{"formula": "NaBiSeTe", "sg": "R3m", "xc": "r2SCAN+D3(BJ)", "average volume per atom [Å³/atom]": 29.0}
{"formula": "gallium tantalate", "sg": "Cmmm", "case": "uniaxial strain ∥ [100]: +3%, transverse dimensions constant", "xc": "GW (G0W0 from PBE)", "calculated direct gap E_g,dir [eV]": 3.305}
{"formula": "AgZn3InS5", "sg": "P1", "case": "at 1 GPa", "xc": "HSE06", "calculated direct gap E_g,dir [eV]": 2.494}
{"formula": "LiCuGa2Se2S2", "sg": "C2", "case": "(010) plane strained biaxially by -2.4%", "xc": "PBEsol", "average volume per atom [Å³/atom]": 19.9}
{"formula": "MoNi4", "sg": "I4/m", "case": "-1.5% biaxial strain in the (001) plane", "xc": "r2SCAN", "lattice strain Δd/d_0 of the (001) planes [%]": 1.901}
{"formula": "InBN2", "sg": "P-4m2", "case": "+3% axial strain in the [001] direction", "xc": "SevenNet-l3i5+D3(BJ) (machine-learned potential)", "E(ε) − E(0) [meV atom⁻¹]": 7.605, "uniaxial stress (tension positive) [GPa]": 8.169}
{"formula": "ScAgCuGa", "sg": "F-43m", "xc": "SevenNet-l3i5 (machine-learned potential)", "remark": "without LO-TO splitting", "highest optical phonon frequency at Γ [1/cm]": 206}
{"formula": "KNa4CuO2Se", "sg": "P4/mmm", "xc": "vdW-DF3-opt1", "average volume per atom [Å³/atom]": 20.5}
{"formula": "Hg3Ga3SbAs2Te3", "sg": "Cm", "xc": "r2SCAN", "electronic DOS in a window of about ±0.4 eV centered on the Fermi energy [states/eV per atom]": 0.064, "alloy formation enthalpy from the R3m parent compounds HgGaSbTe and HgGaAsTe [meV atom⁻¹]": -0.885}
{"formula": "MgAg2Zn", "sg": "P4/mmm", "xc": "r2SCAN+SOC", "calculated E_gap [eV]": 0.00}
{"formula": "VSe4", "sg": "P4/mcc", "xc": "PBEsol", "K_0 [GPa]": 57}
{"formula": "zinc monoarsenide", "sg": "Pbca", "xc": "r2SCAN", "first-shell As bond distance (max.) [Å]": 2.660}
{"formula": "Sr9PN5", "sg": "Cm", "xc": "HSE06", "heat of formation [eV/atom]": -0.51}
{"formula": "MoCu2Al", "sg": "Cmmm", "xc": "HSEsol+SOC", "electronic DOS in a window of about ±0.4 eV centered on the Fermi energy [states/eV per atom]": 0.213}
{"formula": "silver(III) oxide", "sg": "Fdd2", "xc": "PBEsol", "remark": "without LO-TO splitting", "highest optical phonon frequency at Γ [1/cm]": 579}
{"formula": "K2GeBr4", "sg": "C2/m", "case": "(001) plane strained biaxially by +0.5%", "xc": "B3PW91", "calculated E_gap [eV]": 3.54}
{"formula": "Ag2CdZrTe4", "sg": "I-42m", "xc": "revTPSS", "remark": "doubtful", "electron effective mass m* [m0]": 0.48}
{"formula": "TiNbRu3Al", "sg": "Amm2", "xc": "PET-MAD-S 1.6 (machine-learned potential)", "heat of formation [eV/atom]": -0.72}
{"formula": "TiNbMoAl", "sg": "P4mm", "xc": "r2SCAN", "a-axis lattice constant [Å]": 3.268, "c-axis length [Å]": 6.144, "ρ_calc [g/cm³]": 6.672, "nearest-neighbor distance averaged over all atoms [Å]": 2.749, "smallest first-neighbour distance of aluminum [Å]": 2.803, "first-shell Al bond distance (max.) [Å]": 3.268, "expt.": "TiNbMoAl (bcc, Im-3m): density = 6.5 g/cm³"}
{"formula": "CaCuAl6", "sg": "P4/mmm", "xc": "PBEsol", "softest optical mode frequency at q = 0 (negative if unstable) [1/cm]": 95.59, "phonon-limited in-plane resistivity ρ_ab at room temperature [micro-ohm cm]": 10.82, "phonon-limited resistivity along the c axis at room temperature [micro-ohm cm]": 19.00, "electron-phonon coupling constant λ": 0.235, "electron mean free path at room temperature [nm]": 17.69}
{"formula": "Y10PN", "sg": "P2/m", "xc": "vdW-DF3-opt1", "remark": "doubtful: it includes the strain energy of another functional's geometry", "heat of formation [eV/atom]": -0.53}
{"formula": "In3NAs2", "sg": "P3m1", "xc": "PBEsol", "softest optical mode frequency at q = 0 (negative if unstable) [1/cm]": 26.36}
{"formula": "TiMo2SiC4", "sg": "P3m1", "xc": "SevenNet-l3i5 (machine-learned potential)", "remark": "doubtful: it relaxed to a cell whose proportions differ from the given one's by over 8%", "elastic constant C44 [GPa]": 47.32, "VRH Poisson's ratio": 0.407, "polycrystalline longitudinal sound velocity [km/s]": 7.216, "transverse sound velocity v_t of the polycrystalline aggregate [km/s]": 2.860, "Θ_D (elastic) [K]": 418.6}
{"formula": "chalcopyrite cadmium tin arsenide", "sg": "I-42d", "xc": "LDA", "average volume per atom [Å³/atom]": 27.1}
{"formula": "CdSiN2", "sg": "I-42d", "case": "+2.4% biaxial strain in the (001) plane, other dimensions held", "xc": "r2SCAN", "E(ε) − E(0) [meV atom⁻¹]": 17.38, "⟨σ_∥⟩ (tension positive) [GPa]": 9.342}
{"formula": "TlInSeCl6", "sg": "I-4", "xc": "GW (G0W0 from HSE06)", "calculated direct gap E_g,dir [eV]": 4.312}
{"formula": "AgCuCdGeS4", "sg": "I-4", "xc": "r2SCAN+rVV10", "average volume per atom [Å³/atom]": 21.0}
{"formula": "La3Ge", "sg": "Pm-3m", "xc": "PBEsol", "ρ_calc [g/cm³]": 7.355, "nearest-neighbor distance averaged over all atoms [Å]": 3.393, "a-axis lattice constant [Å]": 4.798, "average Ge-site bond length (12 nearest neighbors) [Å]": 3.393}
{"formula": "magnesium metasilicate", "sg": "R32", "xc": "r2SCAN", "a-axis lattice constant [Å]": 4.836, "c-axis length [Å]": 12.78, "ρ_calc [g/cm³]": 3.864, "nearest-neighbor distance averaged over all atoms [Å]": 1.836, "smallest first-neighbour distance of magnesium [Å]": 1.934, "first-shell Mg bond distance (max.) [Å]": 2.162, "expt.": "MgSiO3 (enstatite (orthorhombic), Pbca): density = 3.18 g/cm³ (293 K)"}
{"formula": "Li2InGaSe4", "sg": "I-4", "xc": "r2SCAN", "ρ_calc [g/cm³]": 4.301, "nearest-neighbor distance averaged over all atoms [Å]": 2.472, "a-axis lattice constant [Å]": 5.930, "c-axis length [Å]": 11.29, "average Li-site bond length (4 nearest neighbors) [Å]": 2.552}
{"formula": "Ca3GaO", "sg": "Pm-3m", "case": "-1.6% biaxial strain in the (001) plane", "xc": "HSEsol", "remark": "without LO-TO splitting", "highest optical phonon frequency at Γ [1/cm]": 340}
{"formula": "CaPdNiP2", "sg": "I-4m2", "case": "+1.2% axial strain in the [001] direction", "xc": "PBEsol", "softest optical mode frequency at q = 0 (negative if unstable) [1/cm]": 105.8}